Crystal; Case; Functional; Remark; Result
amorphous In-Ga-O with In:Ga = 2:1; "Ga atom (neighbours O at 1.95, 1.96, 1.97, 2.01 and 2.05 Å; H at 1.81 Å; nearest metal In at 3.12 Å; 1.81 Å from the defect) at interstitial H (charge -1; as H on metal; nearest metals Ga at 1.8 Å, In at 1.8 Å, In at 2.9 Å, Ga at 3.0 Å and Ga at 3.3 Å)"; r²SCAN; "such values missed their lab check; a learned potential made the glass; usually not the lowest form at this charge"; "NQCC C_Q for Ga-71 12.1 MHz; quadrupole asymmetry parameter η 0.86"
a-Al2O3 on monolayer WSe2; "Al atom (bonded to 4 O at 1.69 to 1.87 Å; 2.0 Å into the amorphous Al2O3 from the interface) in a stack"; r2SCAN ΔSCF on HSE06+D3(BJ) geometries; "atoms' shifts narrowly missed their lab check; one small model of the interface; the frozen core made Al's shifts 12% off in test molecules"; Al 2p BE shift (reference: mean peak position inside the amorphous Al2O3 film) -1.22 eV